Crystal; Symmetry; Functional; Remark; Result
Sc₆Mg₇; R3̄m, No. 166; r²SCAN; -; "elastic constant C11 93.1 GPa; elastic constant C12 33.8 GPa; elastic constant C13 27.5 GPa; elastic constant C33 91.0 GPa; elastic constant C44 18.8 GPa; elastic constant C14 3.3 GPa"
Ba₇InSb₂O₂; I4/mmm, No. 139; r2SCAN+rVV10; -; "elastic constant C11 72.1 GPa; elastic constant C12 25.0 GPa; elastic constant C13 22.1 GPa; elastic constant C33 58.2 GPa; elastic constant C44 19.6 GPa; elastic constant C66 22.5 GPa"
InAlP₂Se₈; P222, No. 16; r2SCAN+rVV10; elastically unstable; "elastic constant C11 53.7 GPa; elastic constant C12 0.3 GPa; elastic constant C13 8.9 GPa; elastic constant C22 50.8 GPa; elastic constant C23 6.1 GPa; elastic constant C33 11.4 GPa"
PbCeV₂O₈; I4̄m2, No. 119; r²SCAN; -; "elastic constant C11 185 GPa; elastic constant C12 41.3 GPa; elastic constant C13 76.6 GPa; elastic constant C33 288 GPa; elastic constant C44 32.5 GPa; elastic constant C66 7.7 GPa"
HfCoRh₄Zn₂; P4/mmm, No. 123; r²SCAN; -; "elastic constant C11 322 GPa; elastic constant C12 112 GPa; elastic constant C13 173 GPa; elastic constant C33 271 GPa; elastic constant C44 108 GPa; elastic constant C66 52.7 GPa"
La₂Ti₃O₉; C2/m, No. 12; r²SCAN; -; elastic constant C46 0.5 GPa
ZrTi4Ru5; P4/mmm; r²SCAN; -; "elastic constant C11 424 GPa; elastic constant C12 110 GPa; elastic constant C13 123 GPa; elastic constant C33 422 GPa; elastic constant C44 84.3 GPa; elastic constant C66 83.7 GPa"
Sc4AsS2; Cmcm; r²SCAN; -; "elastic constant C44 38.0 GPa; elastic constant C55 51.9 GPa; elastic constant C66 80.9 GPa"
TlAg6F12; R-3; r²SCAN; -; "elastic constant C11 75.9 GPa; elastic constant C12 52.8 GPa; elastic constant C13 62.3 GPa; elastic constant C33 91.1 GPa; elastic constant C44 14.6 GPa; elastic constant C14 -0.4 GPa"
Ca₃YNi₈; R3m, No. 160; r²SCAN; -; "elastic constant C11 169 GPa; elastic constant C12 78.3 GPa; elastic constant C13 73.7 GPa; elastic constant C33 174 GPa; elastic constant C44 38.8 GPa; elastic constant C14 -8.1 GPa"
C₁₄H₂₄F₄N₄Ti; P1̄, No. 2; r2SCAN+rVV10; -; "elastic constant C45 -0.3 GPa; elastic constant C46 3.8 GPa; elastic constant C56 -0.6 GPa"
PbTiO₃ (lead titanate); P2/c, No. 13; r²SCAN; -; elastic constant C46 2.8 GPa
Ti4SnSb2; I-42d; r²SCAN; -; "elastic constant C11 172 GPa; elastic constant C12 18.8 GPa; elastic constant C13 25.1 GPa; elastic constant C33 181 GPa; elastic constant C44 55.3 GPa; elastic constant C66 51.9 GPa"
CaV₂(P₂O₇)₂; P1̄, No. 2; r2SCAN+U; -; "elastic constant C44 57.9 GPa; elastic constant C55 74.5 GPa; elastic constant C66 38.1 GPa; elastic constant C14 3.5 GPa; elastic constant C15 -28.5 GPa; elastic constant C16 8.8 GPa"
C₁₆H₂₈Cu₄I₄N₄O₂S₂; P1̄, No. 2; r2SCAN+rVV10; -; "elastic constant C45 -0.9 GPa; elastic constant C46 -0.2 GPa; elastic constant C56 1.2 GPa"
C₆H₃FeN₂O₅; C2/c, No. 15; r2SCAN+rVV10; -; elastic constant C46 8.2 GPa
NiInTiS₃; P2₁/m, No. 11; r²SCAN; -; elastic constant C46 9.6 GPa
CaAg₂O₄; I4₁/a, No. 88; r²SCAN; -; "elastic constant C11 165 GPa; elastic constant C12 64.5 GPa; elastic constant C13 76.7 GPa; elastic constant C33 261 GPa; elastic constant C44 48.8 GPa; elastic constant C66 40.0 GPa"
CoNb₃(PO₄)₆; P1, No. 1; r2SCAN+U; -; "elastic constant C45 4.6 GPa; elastic constant C46 2.6 GPa; elastic constant C56 5.5 GPa"
Ba₇Fe₆S₁₄; C2/c, No. 15; r2SCAN+rVV10; -; elastic constant C46 -5.5 GPa
LaNi₂GeN; Cmcm, No. 63; r²SCAN; -; "elastic constant C44 60.1 GPa; elastic constant C55 96.3 GPa; elastic constant C66 79.2 GPa"
CaMn₃O(PO₄)₃; P2₁/m, No. 11; r2SCAN+U; -; "elastic constant C11 73.2 GPa; elastic constant C12 84.9 GPa; elastic constant C13 46.9 GPa; elastic constant C22 280 GPa; elastic constant C23 71.1 GPa; elastic constant C33 215 GPa"
Sc₃HfZr₄; Pmn2₁, No. 31; r²SCAN; -; "elastic constant C11 142 GPa; elastic constant C12 51.9 GPa; elastic constant C13 45.7 GPa; elastic constant C22 137 GPa; elastic constant C23 51.6 GPa; elastic constant C33 145 GPa"
CaMg₂Si₂; I4/mmm, No. 139; r²SCAN; -; "elastic constant C11 112 GPa; elastic constant C12 21.4 GPa; elastic constant C13 32.0 GPa; elastic constant C33 135 GPa; elastic constant C44 32.5 GPa; elastic constant C66 27.5 GPa"